Computed values

CrRh5 in Amm2 by r2SCAN -> N(E) within ~0.4 eV of E_F 1.142 states/eV per atom
Hf2Nb2Ta3TiC8 in P1 by r2SCAN -> volume per atom 11.3 Å³ per atom
GdAg2(110) slab in I4/mmm, 13.0 Å film by PBEsol -> specific surface energy 0.98 J m-2
In2Al2P3As in Cmm2, Fe substituting for Al, 1 in 8 by r2SCAN -> total spin moment per cell 5 Bohr magnetons, highest spin magnetic moment among all atomic sites 3.601 Bohr magnetons
CoNiB(010) slab in Fdd2, 9.2 Å film by HSEsol -> N(E) within ~0.2 eV of E_F 0.411 states/eV per atom
powellite (CaMoO4), (001) surface, 11.3 Å film by PBEsol -> specific surface energy 0.48 J m-2
Sn4PtS5Se5 in Cm, 2D sheet, 1 layer by rev-vdW-DF2 -> heat of formation -0.35 eV atom⁻¹
RbNaSe(100) slab in P4/nmm, 9.6 Å film by HSE06 -> specific surface energy 0.32 J m-2
SnSi2Ge3 in P2_1, neutral antisite Sn on the Ge sublattice (Sn_Ge) (next to 1 Si and 3 Sn), 24-atom cell by PBEsol -> N(E) within ~0.4 eV of E_F 0.142 states/eV per atom
HfZr2TiTe8 in P2/m, 2D sheet, 1 layer by r²SCAN+SOC -> calculated energy band gap 0.00 eV
ScZrRuIr in F-43m by r²SCAN+SOC (remark: doubtful) -> average electron speed at the Fermi level 3.408 10⁵ m/s
MgZr3Ti2(110) slab in P4/mmm, 4.3 Å film by PBEsol -> N(E) within ~0.2 eV of E_F 1.160 states/eV per atom
Cd3S2Se(10-10) slab in P6_3mc, 7.3 Å film by HSE12s -> calculated minimum direct energy gap 2.383 eV
TaMoReS6, 2D sheet by HSEsol -> calculated widest DOS gap near the Fermi level E_F 1.562 eV, calculated HOMO-LUMO energy gap ΔE_HL 1.562 eV
MgCd2HgS4 in I-42m, P on the S site (P_S), 1 in 16 by r2SCAN (remark: doubtful) -> calculated widest DOS gap near the Fermi level E_F 1.317 eV
Ba2CoB2O6(100) slab in C2/m, 12.5 Å film by PBEsol (remark: not the ground state) -> specific surface energy 0.65 J m-2
Ga8NP7 in R3, neutral antisite Ga on the P sublattice (Ga_P) (site 3 of 3), 32-atom cell by r2SCAN -> average displacement of first-nearest-neighbor atoms away from the defect site 0.028 angstrom, max. displacement of host atoms 0.286 angstrom
HfCoPdIn in F-43m, Ni on the Pd site (Ni_Pd), 1 in 8 by PBEsol (remark: doubtful) -> total spin moment per cell 3.438 Bohr magnetons
Ti3Sb in Pm-3m by PBEsol -> heat of formation -0.40 eV atom⁻¹
MoSn3S4Te4 in Cm, Se on the Te site (Se_Te) (4-fold site), 1 in 8 by HSE06 -> substitution energy -0.42 eV
CaCrF5 in C2/m, Ni substituting for Cr (site 1 of 2), 1 in 4 by PBEsol -> substitution energy 3.89 eV
TaMn2Si in Fm-3m, Ge on the Si site (Ge_Si), 1 in 8 by HSE12 (remark: doubtful: the cells may be in different spin or electronic states, so their differences needn't come from the stated change) -> N(E) within ~0.4 eV of E_F 0.147 states/eV per atom, highest spin magnetic moment among all atomic sites 0.755 Bohr magnetons
Pd4Au7 in P-1 by EAM (force field) -> bulk modulus B_0 174 GPa
Bi2Se3 in P2_1/m, neutral antisite Se on the Bi sublattice (Se_Bi) (site 2 of 2), 40-atom cell, Se-rich by WC (remark: doubtful: it includes the strain energy of another functional's geometry) -> formation energy E_f 1.15 eV
ZrCu6Ga6 in C2/m, neutral Ga vacancy (V_Ga) (site 1 of 3), 26-atom cell, from the pure elements by BEEF-vdW (remark: doubtful: it includes the strain energy of another functional's geometry) -> formation energy E_f 1.47 eV
Co5PdNi6 in Cmmm by HSE06 (remark: doubtful: it includes the strain energy of another functional's geometry) -> heat of formation -0.12 eV atom⁻¹
NiSn2(100) slab in Pnma, 10.1 Å film by LDA -> E_vac − E_F 4.54 eV
ZrNbSe4 in P2/m, sheet, 2 layers by rVV10 -> N(E) within ~0.2 eV of E_F 0.487 states/eV per atom
FeNi5(010) slab in Cmmm, 15.6 Å film by HSE06 -> E_vac − E_F 4.12 eV
Zr2CuAs4 in P-4m2 by optB88-vdW -> N(E) within ~0.4 eV of E_F 0.272 states/eV per atom
Y2Ir3Ga(10-10) slab in P6_3/mmc, 14.2 Å film by r²SCAN+SOC (remark: doubtful: it includes the strain energy of another functional's geometry) -> specific surface energy 2.04 J m-2
BaLaBi in I4/mmm, (100) surface, 7.4 Å film by r2SCAN -> N(E) within ~0.2 eV of E_F 1.074 states/eV per atom